DFT results

Cl/Si(001)-(2×1), reaction GeH2(g) + Cl* → GeH2Cl* (insertion in a surface bond) at a surface Si atom, A = 2.36 nm² per surface cell | RPBE//r2SCAN+rVV10 (remark: not checked against measurements) | reactant adsorption energy (negative if bound) 0.30 eV | energy change on going from the separated reactants to the product -0.84 eV